First-principles data

formula  space group  theory  remark  theoretical band gap [eV]  experiment
ScSnSbO6  Cmmm  hybrid DFT (HSE06)  -  3.15  -
orthorhombic Mg2ZnS3  Imm2, no. 44  G0W0 with spin-orbit coupling  -  4.80  -
orthorhombic Li2CdZnGa6As8  Pmm2, no. 25  hybrid DFT (HSE06)  -  0.90  -
monoclinic SrMo5O8  P21/c, no. 14  hybrid DFT (HSE06)  -  0.68  -
tetragonal ordered InI0.5Cl0.5  I-4m2, no. 119  r2SCAN+rVV10  -  1.22  -
BaLaGa3O7  Cmm2  DFT (r2SCAN)  -  4.05  -
NaDyS2  R-3m  r2SCAN+rVV10  4f levels left out  2.59  -
Gd2O3  C2/m  DFT (r2SCAN)  -  4.10  Gd2O3 (Ia-3): band gap = 5.2 eV
trigonal CaMg18BeSe19S  P3m1, no. 156  hybrid DFT (HSE06)  -  1.09  -
rhombohedral CoNi3Si8  R-3m, no. 166  DFT (r2SCAN)  -  0.00  -
tetragonal CsN3  I4/mcm  hybrid DFT (HSE06)  -  5.49  -
monoclinic MgV3O7  Cm, no. 8  r2SCAN+U  -  1.65  -
tetragonal FeCo3Ga4  P4/mmm, no. 123  DFT (r2SCAN)  -  0.00  -
tetragonal CuHgCdAlTe4  I-4, no. 82  hybrid DFT (HSE06)  -  1.41  -
cubic Si31C33  P-43m, no. 215  HSEsol  -  2.15  -
sphalerite-type CdSe  -  hybrid DFT (HSE06)  -  1.49  band gap = 1.7 eV (zincblende, 300 K)
monoclinic Cs4Zn2SnGeTe8  Cc, no. 9  hybrid DFT (HSE06)  -  1.27  -
monoclinic AuTaO4  C2/c, no. 15  hybrid DFT (HSE06)  -  2.53  -
rhombohedral Zn2Pt3O8  R3m, no. 160  DFT (r2SCAN)  -  1.79  -
rhombohedral Pr4BiPdTe3  R3m, no. 160  r2SCAN+rVV10  4f levels left out  0.00  -
hexagonal Mg2IrSn  P63/mmc, no. 194  DFT (r2SCAN)  -  0.00  -
rhombohedral Mg2In4Se3S5  R3m, no. 160  hybrid DFT (HSE06)  -  2.27  -
m-TaS3  -  vdW-DF3-opt2  -  0.00  band gap = 0.16 eV (monoclinic, Peierls gap 2Δ of the charge-density-wave state)
orthorhombic SeOClF  Pca21, no. 29  hybrid DFT (HSE06)  -  4.87  -